DFT results

Within r2SCAN+rVV10 with HSE06 band edges, the cubic C(110)/InGaAs$_{2}$(100) [zincblende (110)] heterointerface is found to have a valence band lineup (C measured from InGaAs$_{2}$) of -0.47 eV and a conduction band lineup (C measured from InGaAs$_{2}$) of 4.27 eV.
the KErTe$_{2}$(0001)/Sr$_{3}$As$_{4}$(010) heterointerface was studied in r2SCAN+rVV10 with HSE06 band edges (remark: 4f levels left out), where its valence band lineup (KErTe$_{2}$ measured from Sr$_{3}$As$_{4}$) equals 0.13 eV and its conduction band lineup (KErTe$_{2}$ measured from Sr$_{3}$As$_{4}$) equals 0.64 eV.